First-principles data

We ran ωB97M-V//r2SCAN+rVV10 with a CCSD(T) cluster correction on the reaction O-Cu(dmap)* + H2 → O-CuH* + Hdmap (co-reactant's ligand exchange; following O-H* + Cu(dmap)2 → O-Cu(dmap)* + Hdmap; the grafted Cu is bonded to one O and one OH of the surface; dmap = 1-dimethylamino-2-propoxo) on α-cristobalite SiO2(101) with 4.9 single silanols per nm² (1.63 nm² cell) (remark: r2SCAN+rVV10 missed its lab check on barriers; the reference surface relaxed to a lower form) and found that its activation barrier relative to the adsorbed state is 1.38 eV and its transition-state energy relative to the separated reactants is 1.32 eV.
When an In atom (bonded to 5 O at 2.06 to 2.25 Å; 2.8 Å from the defect's centre; 0.3 Å into the amorphous SiO2 from the interface) at a Ga vacancy with added H (charge +2; spin moment 2 μB; 2.2 Å into the amorphous InGaZnO4 from the interface) in a stack of amorphous SiO2 on amorphous InGaZnO4 (model 2) is calculated with HSE06 ΔSCF (remark: atoms' shifts narrowly missed their lab check; one small model of the interface; the mean of any spin-split line; includes a wider rearrangement of the stack; atoms move off their sites; includes this model's interface dipole), the ΔEB(In 3d) referenced to the average line position inside the a-InGaZnO4 layer without the defect is 2.21 eV.
When the encounter complex in the gas-phase protolytic reaction of Sc(CH3O)2Cl with CH3OH yielding Sc(CH3O)3 and HCl (spin multiplicity 1) is calculated with ωB97M-V//ωB97X-D3(BJ) (remark: not checked against measurements), the H_rel (298 K, separated reactants as zero) is -107.8 kJ/mol.
We ran ωB97M-V//ωB97X-D3(BJ) on the gas-phase dissociative ionization e⁻ + Pt(CO)2(PMe3) → Pt(CO)2 + PMe3⁺ + 2 e⁻ (remark: not checked against measurements) and found that its thermodynamic threshold (T = 0 K) is 9.19 eV.